DFT results

We ran r2SCAN on Pt3CaGe in P4mm and found that its formation energy is -0.84 eV per atom.
When Mn3V13 in Amm2 is calculated with r2SCAN, the formation energy is -0.05 eV per atom.
When ZnMn8Ta3 in P3m1 is calculated with r2SCAN, the formation energy is -0.02 eV per atom.
When Fe3MnW2 in R-3m is calculated with r2SCAN, the formation energy is 0.14 eV per atom.
When Hf3ZrIr12 in P4/mmm is calculated with r2SCAN, the formation energy is -0.84 eV per atom.
We ran r2SCAN on CoFeCaC2 in I-4m2 and found that its formation energy is -0.01 eV per atom.
We ran r2SCAN on Sc3AsSe2 in C2/m and found that its formation energy is -1.79 eV per atom.
When Ca2BiMnO6 in C2/m is calculated with r2SCAN+U, the formation energy is -2.25 eV per atom.